Calculated properties

| Compound | System | Method | Remark | Activation barrier from reactants adsorbed at infinite separation [eV] |
|---|---|---|---|---|
| reaction Rh(cod)(Cp)* + O* → Rh(cyclo[CCHCHCHCH])(cod)* + OH* on Rh(111) precovered with 7.6 O per nm² | 1.57 nm² cell, cod: 1,5-cyclooctadiene | rev-vdW-DF2 | this method missed its lab check on clean surfaces' barriers; the layer rearranges into a higher form than its reference, and a lower one may exist; the layer has a lower arrangement that the search missed; the search may have missed a lower arrangement of the layer | 0.63 |
| MoO2I2* + H* → MoO2I* + HI* on Mo(321) predosed to 10.8 H per nm² | slab cell with a surface area of 1.11 nm² | RPBE//rev-vdW-DF2 | the layer rearranges into a higher form than its reference, and a lower one may exist; it may split as it lands; the path's real top is probably higher; only an estimate, as no saddle converged | 2.03 |